Calculated properties

[r2SCAN] (21-31) twin boundary in hcp Ru with Mn solute, one solute per 0.93 nm² of GB, occupying the Ru site that is most compressed (remark: this method missed its lab check): segregation energy from a substitutional site in bulk Ru (negative if bound) = -0.13 eV
[PBEsol] niobium segregated at the Ru(0001)∥Ta-terminated WC-type TaN(0001) coincidence interface, 1.01 nm² of interface per solute atom, surface cell ratio 16:13, relative rotation 13.9°, residual TaN strain 2.2% / 2.2% (remark: not checked against measurements; an idealized interface, with no sites tried inside the TaN): segregation energy from a substitutional site in bulk Ru (negative if bound) (most stable site) = -0.21 eV
[RPBE] Ti at the coincidence-site interface formed by Ru(0001) and low (α) quartz SiO2(0001) with O termination, 0.82 nm² of interface per solute atom, surface cell ratio 13:4, relative rotation 13.9°, residual SiO2 strain -0.9% / -0.9% (remark: not checked against measurements; an idealized interface, with no sites tried inside the SiO2): segregation energy from a substitutional site in bulk Ru (negative if bound) (most stable site) = -2.80 eV